cinnabar cadmium telluride (space group P3₁21, trigonal) by PET-MAD-S 1.6 (machine-learned potential) -> lowest Γ-point phonon frequency excluding acoustic modes (imaginary reported as negative) 26.44 cm-1
zirconium monosilicide (space group Cmmm, orthorhombic) by DFT-PBEsol -> lowest Γ-point phonon frequency excluding acoustic modes (imaginary reported as negative) 109.9 cm-1
molybdenum diselenide, 2D sheet, +1% in-plane biaxial strain by DFT-PBEsol -> lowest Γ-point phonon frequency excluding acoustic modes (imaginary reported as negative) 166.6 cm-1
MoPt2-type WPt₂ by DFT-PBE -> lowest Γ-point phonon frequency excluding acoustic modes (imaginary reported as negative) 102.8 cm-1
In₈PAs₇ (space group R3, rhombohedral) by PET-OMat-S+D3(BJ) (machine-learned potential) -> lowest Γ-point phonon frequency excluding acoustic modes (imaginary reported as negative) 45.64 cm-1
Cd₆TeS₂Se₃ (space group C2, monoclinic) by PET-OMAD-S (machine-learned potential) -> lowest Γ-point phonon frequency excluding acoustic modes (imaginary reported as negative) 39.77 cm-1
Li₂HgGeO₄ (space group C222₁, orthorhombic) by DFT-PBEsol -> lowest Γ-point phonon frequency excluding acoustic modes (imaginary reported as negative) 22.13 cm-1
hexagonal perovskite rubidium nickel chloride, (0001) plane strained biaxially by -1.5% by DFT-r2SCAN -> lowest Γ-point phonon frequency excluding acoustic modes (imaginary reported as negative) 45.06 cm-1